When a surface Ir atom (bonded to H and 9 Ir; level with the adsorbate-free surface's top heavy atom; one of 4 alike) beside the adsorbed product of the step SiH3* → SiH2* + H* (earlier: SiH4 dissociates at its bond to H) on uncovered (111) face of iridium (areal coverage of 0.98 per square nanometer) is calculated with RPBE ΔSCF on r²SCAN+rVV10 geometries (remark: its lab check passed, but had no case like this; one H had left the Si atom beforehand, which the equation doesn't show; the product may have lower forms), the Ir 4f7/2 BE (vs. EF, one-point calibration to experiment) is 60.36 eV and the Ir 4f7/2 chemical shift referenced to the substrate's own Ir 4f7/2 line is -0.45 eV.